Simulation summary

C12H12Br2Cl2AuN2 [No. 2] by r2SCAN+D3(BJ) -> lattice constant a 6.301 Å, lattice constant b 7.234 Å, lattice constant c 9.597 Å, density 2.669 g/cm³, mean distance to the nearest neighbour 1.312 Å, shortest distance from Cl to its first shell of neighbours 1.721 Å
ZrW2TiC4 [No. 12], (001) plane strained biaxially by +0.8% by DFT-r2SCAN -> lattice constant a 10.51 Å, lattice constant b 3.136 Å, lattice constant c 5.440 Å, density 10.43 g/cm³, mean distance to the nearest neighbour 2.162 Å, shortest distance from Ti to its first shell of neighbours 2.205 Å
TaVSi6C8 [No. 6], uniaxial [100] strain of -1.5% by DFT-r2SCAN -> lattice constant a 5.308 Å, lattice constant b 3.126 Å, lattice constant c 10.66 Å, density 4.739 g/cm³, mean distance to the nearest neighbour 1.892 Å, shortest distance from Ta to its first shell of neighbours 2.040 Å
Ti2Pt2S6TeSe [No. 1] by r2SCAN+D3(BJ) -> lattice constant a 6.632 Å, lattice constant b 6.891 Å, lattice constant c 6.899 Å, density 6.051 g/cm³, mean distance to the nearest neighbour 2.388 Å
La2ScInO6 [No. 14], at 9 GPa by DFT-HSE06 -> lattice constant a 8.026 Å, lattice constant b 5.605 Å, lattice constant c 5.766 Å, density 6.832 g/cm³, mean distance to the nearest neighbour 2.135 Å, shortest distance from La to its first shell of neighbours 2.343 Å
NpRh2Ge2 [I4/mmm], +1.5% uniaxial strain along [001] by DFT-PBEsol -> lattice constant a 4.030 Å, lattice constant c 10.58 Å, density 11.36 g/cm³, mean distance to the nearest neighbour 2.575 Å, shortest distance from Rh to its first shell of neighbours 2.438 Å, longest distance from Rh to its first shell of neighbours 2.438 Å
CdHgSSe [No. 156] by DFT-PBEsol -> lattice constant a 4.237 Å, lattice constant c 6.911 Å, density 6.552 g/cm³, mean distance to the nearest neighbour 2.563 Å
MnNi2 [No. 12] by DFT-r2SCAN -> lattice constant a 4.321 Å, lattice constant b 7.666 Å, lattice constant c 2.545 Å, density 8.363 g/cm³, mean distance to the nearest neighbour 2.497 Å, β of the conventional cell 125.7 °
In3Ga2P2Sb3 [No. 5] by DFT-r2SCAN -> lattice constant a 13.65 Å, lattice constant b 6.132 Å, lattice constant c 9.607 Å, density 5.296 g/cm³, mean distance to the nearest neighbour 2.516 Å, β of the conventional cell 134.7 °
HfIr6Sn [No. 65], P4/mmm ordered phase by DFT-r2SCAN -> lattice constant a 5.597 Å, lattice constant b 5.598 Å, lattice constant c 7.881 Å, density 19.50 g/cm³, mean distance to the nearest neighbour 2.783 Å
W2MoCo2Ni7 [No. 12] by DFT-r2SCAN -> lattice constant a 8.819 Å, lattice constant b 4.980 Å, lattice constant c 6.954 Å, density 11.91 g/cm³, mean distance to the nearest neighbour 2.469 Å, β of the conventional cell 115.0 °
CuIn6Sb2 [No. 189], P-62m configuration, 50% heteroatomic pairs by DFT-r2SCAN -> lattice constant a 7.841 Å, lattice constant c 4.317 Å, density 7.195 g/cm³, mean distance to the nearest neighbour 2.916 Å